According to r2SCAN, a Zn atom (bonded to 4 O; 3.82 Å from the defect) at an O vacancy (charge 0; the missing O was bonded to 2 Ga and 2 Zn; nearest metals Ga at 1.5 Å, Zn at 1.5 Å, Ga at 1.9 Å, Zn at 2.9 Å and Ga at 3.5 Å) in amorphous GaZnO_x (Ga/Zn = 1/2) (remark: such values missed their lab check; a learned potential made the glass) has a ⁶⁷Zn C_Q of 14.6 MHz and an electric field gradient asymmetry parameter of 0.50.